According to PBEsol, the (100) surface of Fe4Co3 (space group I4/mmm) (4.2 Å film) has a computed band gap of 0.00 eV.